Computed values

| formula | symmetry | theory | formation energy per atom [eV/atom] |
|---|---|---|---|
| Al₄P₃As | P3m1, trigonal | DFT (r2SCAN) | -0.71 |